formula	system	functional	remark	estimated final outward KE of ejected F following a recoil of 8.005 eV [eV]
AlN(0001) with 0.75 ML F (three per four top-layer Al atoms)	recoil ejection of F from the surface, F knocked outward at 0° to the surface normal, starting 0.49 Å below the highest atom, 2 F-Al bonds to the substrate, 1.00 nm² supercell at 0 K	r2SCAN molecular dynamics	not checked against measurements; the fragment may still share charge with the slab where its flight was stopped	0.15